r2SCAN+rVV10 run on amorphous SiO2 surface with an OH density of 4.1 nm⁻², reaction Mo(MeCp)(CO)2(NO) → Mo(MeCp)(CO)(NO)* + CO (Mo(MeCp)(CO)2(NO) = dicarbonyl(methylcyclopentadienyl)(nitrosyl)molybdenum) at a full inhibitor layer of (dimethylamino)trimethylsilane (bound by SiMe3(NMe2) + H* → SiC3H9* + C2H7N; 2.8 per nm²), A = 1.45 nm² per cell (remark: one patch of a glass that a learned potential made; the slab has a lower form) finished: reacting Mo-O distance at the transition state = 2.46 Å, reacting Mo-C distance at the transition state = 3.19 Å
r2SCAN+rVV10 run on bare TiN(100), reaction [C4H7O]* + Mo(CO)6 → [C4H7O]Mo(CO)5* + CO at a full inhibitor layer of butanal (bound by butanal → C4H7O* + ½ H2; 5.6 per nm²), less one molecule per cell,, 1.78 nm² cell (remark: an unconfirmed saddle) finished: reacting Mo-O distance at the transition state = 2.95 Å, reacting Mo-C distance at the transition state = 3.10 Å
r2SCAN+rVV10 run on native oxide of tungsten, modeled as amorphous WO3 with 4.1 OH per nm², reaction MoCl5 → MoCl4* + Cl* at a full inhibitor layer of acetic acid (bound by AcOH + OH* → C2H3O2* + H2O; 3.4 per nm²), A = 1.46 nm² per cell (remark: one patch of a glass that a learned potential made) finished: reacting Mo-O distance at the transition state = 2.08 Å, reacting Cl-W distance at the transition state = 2.87 Å, reacting Mo-Cl distance at the transition state = 2.45 Å, reacting O-W distance at the transition state = 1.79 Å
r2SCAN+rVV10 run on clean rhodium (111) surface, reaction MoO2Cl2 → MoOCl2* + O* at a full inhibitor layer of aniline (bound by aniline → C6H6N* + ½ H2; 3.0 per nm²), A = 0.99 nm² per cell (remark: an unconfirmed saddle; r2SCAN+rVV10's magnetism here may be an artefact) finished: reacting Mo-O distance at the transition state = 1.99 Å, reacting O-Rh distance at the transition state = 2.29 Å
r2SCAN+rVV10 run on amorphous Al2O3 surface with an OH density of 7.2 nm⁻², reaction MoCl5 → MoCl4* + Cl* at a full inhibitor layer of phenylphosphonic acid (bound by PhPO3H2 + OH* → PC6H6O3* + H2O; 3.6 per nm²), less one molecule per cell,, A = 1.11 nm² per cell (remark: an unconfirmed saddle; one patch of a glass that a learned potential made; the reference layer relaxed to a lower form; the slab has a lower form) finished: reacting Mo-O distance at the transition state = 2.07 Å, reacting Cl-Al distance at the transition state = 2.61 Å, reacting Mo-Cl distance at the transition state = 2.57 Å, reacting O-Al distance at the transition state = 1.82 Å
r2SCAN+rVV10 run on amorphous Si3N4 with 4.3 NH2 and 4.3 NH per nm², reaction [C2H3O2]* + MoCp2H2 → H* + [C2H3O2]MoH(C5H5)2 (MoCp2H2 = bis(cyclopentadienyl)dihydridomolybdenum) at a full inhibitor layer of acetic acid (bound by AcOH + NH2* → C2H3O2* + NH3; 4.3 per nm²), 1.16 nm² cell (remark: one patch of a glass that a learned potential made; the slab has a lower form) finished: reacting Mo-O distance at the transition state = 2.75 Å, reacting H-Si distance at the transition state = 1.52 Å, reacting Mo-H distance at the transition state = 2.44 Å, reacting O-Si distance at the transition state = 2.04 Å